LaCu3Ga2 [P63/mmc] / r2SCAN meta-GGA / states at the Fermi level per eV per atom of its element (La 5d) 0.85 / states at the Fermi level per eV per atom of its element (La 4f) 0.080 / states at the Fermi level per eV per atom of its element (Cu 3d) 0.11 / states at the Fermi level per eV per atom of its element (Ga 4s) 0.041 / states at the Fermi level per eV per atom of its element (Ga 4p) 0.47
Eu1 Mo1 O8 P2 [P-1] / r²SCAN+U / states at the Fermi level per eV per atom of its element (Eu 5d) 0.014 / states at the Fermi level per eV per atom of its element (Eu 4f) 4.63 / states at the Fermi level per eV per atom of its element (Mo 4d) 1.19 / states at the Fermi level per eV per atom of its element (P 3p) 0.018 / states at the Fermi level per eV per atom of its element (O 2p) 0.11
TlFeUSe3 [Cmcm] / r²SCAN+rVV10 / states at the Fermi level per eV per atom of its element (Tl 6s) 0.002 / states at the Fermi level per eV per atom of its element (Tl 6p) 0.075 / states at the Fermi level per eV per atom of its element (Fe 3d) 1.20 / states at the Fermi level per eV per atom of its element (U 6d) 0.35 / states at the Fermi level per eV per atom of its element (U 5f) 0.90 / states at the Fermi level per eV per atom of its element (Se 4p) 0.073
Bi1 Ga4 In1 [F-43m] / r2SCAN meta-GGA / states at the Fermi level per eV per atom of its element (In 5s) 0.18 / states at the Fermi level per eV per atom of its element (In 5p) 0.31 / states at the Fermi level per eV per atom of its element (Ga 4s) 0.13 / states at the Fermi level per eV per atom of its element (Ga 4p) 0.31 / states at the Fermi level per eV per atom of its element (Bi 6s) 0.043 / states at the Fermi level per eV per atom of its element (Bi 6p) 0.63
LaPdAl3 [I4mm] / r2SCAN meta-GGA / states at the Fermi level per eV per atom of its element (La 5d) 0.86 / states at the Fermi level per eV per atom of its element (La 4f) 0.077 / states at the Fermi level per eV per atom of its element (Pd 4d) 0.17 / states at the Fermi level per eV per atom of its element (Al 3p) 0.34
D022 NbAl₃ / r2SCAN meta-GGA / states at the Fermi level per eV per atom of its element (Nb 4d) 0.45 / states at the Fermi level per eV per atom of its element (Al 3p) 0.019
Zr8MoSn2 [Immm] / r2SCAN meta-GGA / states at the Fermi level per eV per atom of its element (Zr 4d) 1.07 / states at the Fermi level per eV per atom of its element (Mo 4d) 0.39 / states at the Fermi level per eV per atom of its element (Sn 5s) 0.024 / states at the Fermi level per eV per atom of its element (Sn 5p) 0.29
Au1 Ba5 In4 [P4/mmm] / r2SCAN meta-GGA / states at the Fermi level per eV per atom of its element (Ba 5d) 0.57 / states at the Fermi level per eV per atom of its element (Au 5d) 0.034 / states at the Fermi level per eV per atom of its element (In 5s) 0.041 / states at the Fermi level per eV per atom of its element (In 5p) 0.73